DFT results

[optB88-vdW//rev-vdW-DF2] the reaction AlCl2* → AlCl* + Cl* on Al/Ru-terminated RuAl(110) (remark: the same calculation in rev-vdW-DF2 missed its lab check): reaction barrier measured from the adsorbed reactant = 0.14 eV